Simulation summary

According to HSE06, a vacant aluminum site in theta-alumina (space group C2/m) (charge 0, spin 3/2, on the Al site with 4 O at a mean 1.77 Å, about C2 symmetry, nucleus: O with 4 Al at 1.81 to 2.03 Å, 2.63 Å from the atom with the most spin, mean of 4 alike) (remark: the ground state is unsure) has a smallest-magnitude principal value of the ¹⁷O hyperfine tensor of -0.34 MHz, an oxygen-17 hyperfine interaction tensor eigenvalue with the middle absolute value of -0.36 MHz, a principal component of A(¹⁷O) with the largest absolute value of -5.78 MHz and a core-polarization contribution to the ¹⁷O isotropic hyperfine coupling constant of 1.37 MHz.
According to HSE06, a substitutional sulfur impurity at the oxygen site in monoclinic hafnium oxide (space group P2₁/c) (charge +1, spin 1/2, on the O site with 3 Hf at a mean 2.08 Å, about C1 symmetry, nucleus: O with 3 Hf at 2.06 to 2.23 Å and 1 S at 2.35 Å, 2.35 Å from the atom with the most spin) (remark: this charge is never the stable one) has a smallest-magnitude principal value of the ¹⁷O hyperfine tensor of -6.98 MHz, an oxygen-17 hyperfine interaction tensor eigenvalue with the middle absolute value of -7.76 MHz, a principal component of A(¹⁷O) with the largest absolute value of -143 MHz and a core-polarization contribution to the ¹⁷O isotropic hyperfine coupling constant of 38.9 MHz.
At the HSE06 level, a vacancy–vacancy defect pair (Vac_O–Vac_O) in low quartz (silica) (charge +1, spin 1/2, about C1 symmetry, nucleus: O with 2 Si at 1.61 to 1.62 Å, 3.41 Å from the atom with the most spin) (remark: this charge is never the stable one) shows a smallest-magnitude principal value of the ¹⁷O hyperfine tensor of -10.2 MHz, an oxygen-17 hyperfine interaction tensor eigenvalue with the middle absolute value of -10.5 MHz, a principal component of A(¹⁷O) with the largest absolute value of -14.8 MHz and a core-polarization contribution to the ¹⁷O isotropic hyperfine coupling constant of 0.72 MHz.